First-principles data

Compound	Space group	Case	Functional	Calculated bandgap [eV]
ThTe2I2	C2/m	sheet, 1 layer	HSE06	2.25